Simulation summary

GGA-PBEsol gives a neutral As vacancy (site 3 of 3) in InGa6P4As3 in Cm (42-atom cell) (remark: doubtful) a total magnetization of the cell of 0.500 Bohr magnetons and a maximum atom-resolved spin moment of 0.059 Bohr magnetons.
GGA-PBEsol gives a (010)-oriented CsRb₄F₅ surface in C2/m, no. 12 (6.0 Å slab) a surface energy γ of 0.35 J/m².
HSE predicts that In₆P₃As₂Sb in P1, no. 1 has a computed widest band gap in the vicinity of the Fermi level of 0.654 eV and a computed energy of the lowest unoccupied state relative to the highest occupied state of 0.654 eV.
r²SCAN gives gold incorporated on the zinc sublattice in ZnGa₂SSe₃ in P1, no. 1 (substituted fraction x = 1/5) a lattice parameter a of 5.544 Å, a unit cell dimension b of 5.576 Å, a unit-cell parameter c of 6.605 Å, an average distance from the impurity site to the 4 nearest atoms of 2.543 Å and a per-atom volume change ΔV/V0 of 0.890 %.
GGA-PBEsol predicts that CaZnGe in P6̄2m, no. 189 (remark: without LO-TO splitting) has a highest-frequency Γ mode without LO–TO splitting of 254 cm-1.
WC gives rhodium incorporated on the silver sublattice in chalcopyrite silver gallium telluride (substituted fraction x = 1/8) (remark: doubtful: the moment doesn't fit the electron count, so bands are partly filled on this k-mesh) a total magnetization of the cell of 1.181 Bohr magnetons and a maximum atom-resolved spin moment of 0.550 Bohr magnetons.
GGA-PBEsol gives a (010)-oriented Sr₂ZnPBi surface in P2₁/m, no. 11 (8.9 Å slab) a computed band gap of 0.74 eV.
GGA-PBEsol gives rhodium incorporated on the niobium sublattice in β-diniobium carbide (substituted fraction x = 1/18) a substitution energy of 1.01 eV.
GGA-PBEsol predicts that a (100)-oriented MnPt₇Ge₂ surface in I4/mmm, no. 139 (3.9 Å slab) has a magnetic moment per atom of 0.47 μB/atom.
PBEsol+DMFT predicts that nickel incorporated on the gallium sublattice in wurtzite gallium phosphide in P6₃mc, no. 186 (substituted fraction x = 1/18) has a largest long-lived d-shell local moment in the paramagnetic state of 0.286 Bohr magnetons and a largest unscreened (instantaneous) d-shell local moment of 0.987 Bohr magnetons.
GGA-PBEsol predicts that indium incorporated on the zinc sublattice (next to 4 Al and 8 Pt) in Pt₄Zn₃Al in C2/m, no. 12 (substituted fraction x = 1/12) has a lattice parameter a of 5.673 Å, a unit cell dimension b of 5.673 Å, a unit-cell parameter c of 7.629 Å, an average distance from the impurity site to the 12 nearest atoms of 2.770 Å and a per-atom volume change ΔV/V0 of 1.615 %.
LDA gives BiTeSe4 in P-1 a DOS near EF (about ±0.2 eV) of 0.557 states/eV per atom.
r²SCAN gives the (100) surface of SrMnIrP2 in I-4m2 (7.9 Å film) a magnetic moment per atom of 0.55 μB/atom.
rev-vdW-DF2 predicts that a neutral iron vacancy (next to 8 Fe) in Fe₅GaGe₂ in I4/mmm, no. 139 (supercell of 32 atoms) has a DOS near EF (about ±0.4 eV) of 1.053 states/eV per atom, a spin polarisation in the vicinity of the Fermi level of -1.75 %, a total magnetization of the cell of 7.784 Bohr magnetons and a maximum atom-resolved spin moment of 2.316 Bohr magnetons.
HSE gives the (010) surface of Ca2AgCu2 in C2/c (5.6 Å film) a work function φ of 3.06 eV.
HSEsol predicts that UCdO4 in Cmmm has a computed minimum direct band gap of 3.973 eV.